Hg1 Pb3 Se4 (R-3m) | GFN1-xTB (tight binding) | lowest optical phonon frequency at Γ (imaginary shown as negative) 48.37 1/cm
wurtzite AlN (P63mc), +3.38% shear strain between [1-100] and [0001] | PBEsol | lowest optical phonon frequency at Γ (imaginary shown as negative) 235.0 1/cm | orientationally averaged electronic relative permittivity εr,∞ 4.571 | static refractive index n(0) averaged over directions 2.138; vs experiment: unstrained AlN (P63mc): electronic permittivity 4.6, refractive index 2.15 (at 413.3 nm)
SnSi2Ge3 (Imm2), +1% uniaxial strain along [001], other dimensions held | r²SCAN | lowest optical phonon frequency at Γ (imaginary shown as negative) 73.21 1/cm
N3 P1 Si1 (Amm2) | PET-OMat-S (machine-learned potential) | lowest optical phonon frequency at Γ (imaginary shown as negative) 77.36 1/cm